DFT results

Calculations on rhombohedral Ge2MnTe4 [R-3m] (+1.5% biaxial strain in (0001), no Poisson relaxation) with r²SCAN+rVV10 yield a mean distance to the nearest neighbour of 2.779 Å, a shortest distance from Mn to its first shell of neighbours of 2.786 Å and a longest distance from Mn to its first shell of neighbours of 2.786 Å.
Calculations on Pd3TeSSe4 [P3m1] (+1.5% biaxial strain in the (0001) plane, other dimensions held) with r²SCAN+D3(BJ) yield a mean distance to the nearest neighbour of 2.542 Å, a shortest distance from Pd to its first shell of neighbours of 2.494 Å and a longest distance from Pd to its first shell of neighbours of 2.632 Å.
Calculations on cubic SrNbO3 [Pm-3m] (in the unit cell of SrRuO3) with r²SCAN yield a mean distance to the nearest neighbour of 2.137 Å and a mean distance from the Nb site to its 6 nearest neighbours of 1.973 Å.
With r²SCAN+rVV10, we obtain for orthorhombic ordered SnS0.5Te0.5 [Amm2] (in the unit cell of Pb2STe) a mean distance to the nearest neighbour of 2.722 Å and a mean distance from the Sn site to its first shell of neighbours of 3.010 Å.